{"formula": "Ho6Ni2Ga", "sg": "Immm", "xc": "DFT (r2SCAN)", "V/N [Å^3/atom]": 24}
{"formula": "brownmillerite-type Ca2MnFeO5", "xc": "r²SCAN+U", "V/N [Å^3/atom]": 12}